Computed values

In experiments on PbI2 (P-3m1), the refractive index is 2.8 (at 589 nm, in the basal plane) and the refractive index is 2.13 (at 589 nm, along c). According to r2SCAN+rVV10 shifted to the HSE06 gap, 6H-PbI2 has a refractive index at 589 nm (E ⊥ c) of 2.68 and a refractive index n_c at 589 nm of 2.62. According to r2SCAN+rVV10 shifted to the HSE06 gap, Rb2HgSeBr6 in I4/mmm has a refractive index at 589 nm (E ⊥ c) of 2.92 and a refractive index n_c at 589 nm of 3.61. According to r2SCAN+rVV10 shifted to the HSE06 gap, K2CaCu2Cl6 in C2/m has a refractive index n_c at 589 nm of 1.71, a refractive index at 589 nm for light polarized along b of 1.72 and a refractive index n at 589 nm for polarisation normal to (100) of 1.75. According to r2SCAN+rVV10 shifted to the HSE06 gap, C15H12Br2O in Cc has a refractive index at 589 nm for light polarized along b of 1.75, a n (λ = 589 nm, E at 7° to c) of 1.89 and a refractive index (589 nm, nearly ⊥ bc plane) of 1.96. At the r2SCAN+U shifted to the HSE06 gap level, Ni2Mn3W(PO4)6 in P1 shows a n (λ = 589 nm, E at 33° to b) of 1.92, a 589 nm refractive index along an indicatrix axis inclined at 24° to a of 1.99 and a n (λ = 589 nm, E at 42° to c) of 2.00. According to r2SCAN shifted to the HSE06 gap, Gd2MoO6 in I-42m has a refractive index at 589 nm (E ⊥ c) of 2.06 and a refractive index n_c at 589 nm of 2.10. At the r2SCAN+U shifted to the HSE06 gap level, V3O3(PO4) in R3m shows a refractive index at 589 nm (E ⊥ c) of 2.11 and a refractive index n_c at 589 nm of 2.04. At the r2SCAN shifted to the HSE06 gap level, Ag2Al2GeO6 in C2/m shows a refractive index along c* at a wavelength of 589 nm of 1.96, a refractive index at 589 nm for light polarized along b of 1.96 and a n (E ∥ a, λ = 589 nm) of 1.97.